Calculated properties

(-111) facet of monoclinic HfO2 bearing 2.3 terminal and 2.3 bridging hydroxyl (OH) groups per square nanometer, MoO2Cl2 adsorbed on a full inhibitor layer of butanethiol (bound by BuSH + OH* → C4H9S* + H2O; 3.8 per nm²), surface cell area 1.31 nm², p = 10 Pa / transition-state theory on optB88-vdW//r2SCAN+rVV10 (remark: not checked against measurements; with estimated vibrations) / log10 θ_mol,eq (fractional, non-reactive) at 400 °C -5.7
OH-terminated disordered RuO2 layer on Ru(0001) at 3.8 OH/nm², modelling native ruthenium oxide, reaction O-H* + HfCpCl3 → O-Hf(C5H5)Cl2* + HCl (HfCpCl3 = trichloro(cyclopentadienyl)hafnium), 1.57 nm² periodic slab model / RPBE//r2SCAN+rVV10 (remark: r2SCAN+rVV10 missed its lab check on barriers; a higher saddle may lie on the way; a structure isn't fully relaxed; includes a change of the surface's moments; its electronic state is in doubt; one patch of a glass that a learned potential made; other bonds change too) / activation barrier from the adsorbed state 1.76 eV
a-SiO2 with a surface OH coverage of 4.1 per nm², reaction O-[C3H9Si]* + Y(MeCp)3 → O-Y(MeCp)2* + [C3H9Si]MeCp (Y(MeCp)3 = tris(methylcyclopentadienyl)yttrium) at a full inhibitor layer of (dimethylamino)trimethylsilane (bound by SiMe3(NMe2) + H* → SiC3H9* + C2H7N; 2.8 per nm²), less one molecule per cell,, surface cell area 1.45 nm², p = 10 Pa / transition-state theory on HSE06-D3(BJ)//r2SCAN+rVV10 (remark: not checked against measurements; a higher saddle may lie on the way; from a constrained structure, not a true saddle; one patch of a glass that a learned potential made; the slab has a lower form; with estimated vibrations) / base-10 logarithm of the unimolecular rate constant from the adsorbed state in s⁻¹ at 250 °C -23.4
bare (100) face of TiN, Mo(CO)6 adsorbed on a full inhibitor layer of 1,3-dimethylimidazol-2-ylidene (bound by IMe → C5H7N2* + ½ H2; 3.4 per nm²), less one molecule per cell,, 1.78 nm² periodic slab model / rev-vdW-DF2//r2SCAN+rVV10 (remark: not checked against measurements) / adsorption energy for molecular (undissociated) adsorption, negative if favourable -0.74 eV
AlN(0001), with NH2 on three in four of the top Al atoms and NH3 on the rest, carrying the product of Mo(MeCp)(CO)2(NO) → Mo(MeCp)(CO)(NO)* + CO, reaction Mo(MeCp)(CO)(NO)* + H2 → Mo(MeCp)(CO)(NO)(H2) (which leaves the surface), 1.00 nm² periodic slab model / r2SCAN+rVV10 (remark: the polar slab has an unscreened field) / q_Bader of the reacting N atom at the transition state -1.54 e / q_Bader of the reacting Mo atom at the transition state 1.45 e
bare TiSi2(001) in the C54 phase, reaction [C2H5O]* + Hf(NMe2)4 → NMe2* + [C2H5O]Hf(NMe2)3 (Hf(NMe2)4 = tetrakis(dimethylamido)hafnium) at a full inhibitor layer of ethanol (bound by EtOH → C2H5O* + H*; 5.1 per nm²), less one molecule per cell,, 1.57 nm² periodic slab model / optB88-vdW//r2SCAN+rVV10 (remark: not checked against measurements; a lower path may exist; from a constrained structure, not a true saddle; the slab has a lower form) / apparent activation energy relative to the separated reactants 0.63 eV / activation barrier from the adsorbed state 1.68 eV
a-Al2O3 with a surface OH coverage of 7.2 per nm², diethylzinc adsorbed on a full inhibitor layer of aniline (bound by aniline + OH* → C6H6N* + H2O; 4.5 per nm²), less one molecule per cell,, surface cell area 1.11 nm², p = 10 Pa / transition-state theory on HSE06-D3(BJ)//r2SCAN+rVV10 (remark: not checked against measurements; crowded by its periodic images; one patch of a glass that a learned potential made; the slab has a lower form; with estimated vibrations) / log10 θ_mol,eq (fractional, non-reactive) at 250 °C -7.7
θ-TaN(0001) surface with NH at full coverage in place of the next N layer, reaction N-H* + Ru(EtCp)2 → N-Ru(EtCp)* + EtCpH (Ru(EtCp)2 = bis(ethylcyclopentadienyl)ruthenium), surface cell area 0.89 nm², p = 10 Pa / transition-state theory on r2SCAN+rVV10 (remark: this method missed its lab check on sticking probabilities; a structure isn't fully relaxed; crowded by its periodic images; its electronic state is in doubt) / log10 of the reverse rate constant in s⁻¹ at 250 °C -2.3
amorphous Si3N4 with surface densities of 4.3 NH2 and 4.3 NH per nm², reaction [C8H18O3P]* + Ru(tmm)(CO)3 → [C8H18O3P]Ru(tmm)(CO)2* + CO (Ru(tmm)(CO)3 = tricarbonyl(trimethylenemethane)ruthenium) at a full inhibitor layer of octylphosphonic acid (bound by OctPO3H2 + NH2* → PC8H18O3* + NH3; 4.3 per nm²), less one molecule per cell,, surface cell area 1.16 nm², p = 10 Pa / transition-state theory on rev-vdW-DF2//r2SCAN+rVV10 (remark: not checked against measurements; a lower path may exist; a structure isn't fully relaxed; energies may be too low, as the slab itself rearranged; from a constrained structure, not a true saddle; its edge-sharing tetrahedra may be unusually reactive; one patch of a glass that a learned potential made; the reference layer relaxed to a lower form; the slab has a lower form; with estimated vibrations) / activation energy for reaction out of the adsorbed state from the Arrhenius equation at 250 °C 5.30 eV / base-10 logarithm of the unimolecular rate constant from the adsorbed state in s⁻¹ at 250 °C -37.6 / log10 of the reactive sticking probability at 250 °C -50.2
OH-terminated wz-CoO(0001), 5.7 bridge-bonded OH per nm², a model for cobalt's native oxide, reaction Ru(tmm)(CO)3 → C7H5O3Ru* + H* (by C-H scission, and then H2O leaves to the gas; Ru(tmm)(CO)3 = tricarbonyl(trimethylenemethane)ruthenium) at a full inhibitor layer of butylphosphonic acid (bound by BuPO3H2 → PC4H10O3* + H*; 2.8 per nm²), 1.40 nm² periodic slab model / HSE06-D3(BJ)//r2SCAN+rVV10 (remark: not checked against measurements; from a constrained structure, not a true saddle; the highest top is that of the by-product's leaving) / apparent activation energy relative to the separated reactants 2.97 eV / activation barrier from the adsorbed state 3.60 eV / energy of an earlier top, at which the bonds change (relative to the separated reactants) 2.22 eV
clean (111) surface of copper, reaction [C4H9S]* + HfCp2Me2 → Me* + [C4H9S]Hf(C5H5)2Me (HfCp2Me2 = bis(cyclopentadienyl)dimethylhafnium) at a full inhibitor layer of butanethiol (bound by BuSH → C4H9S* + ½ H2; 6.1 per nm²), less one molecule per cell,, surface cell area 1.48 nm², p = 10 Pa / transition-state theory on rev-vdW-DF2//r2SCAN+rVV10 (remark: not checked against measurements; a structure isn't fully relaxed; from a constrained structure, not a true saddle; the final products' energy is unknown; with estimated vibrations) / log10 of the net rate per site in s⁻¹ at 150 °C, ignoring competing reactions -44.6 / log10 of the net rate per site in s⁻¹ at 250 °C, ignoring competing reactions -36.4 / log10 of the net rate per site in s⁻¹ at 350 °C, ignoring competing reactions -30.9
Mo(110), with half a layer of O in threefold hollows (2×1), MoOCl4 adsorbed, 1.12 nm² cell / RPBE//r2SCAN+rVV10 (remark: not checked against measurements; a lower, reacted state exists; a structure isn't fully relaxed; includes a rearrangement of the surface) / adsorption energy for molecular (undissociated) adsorption, negative if favourable 0.01 eV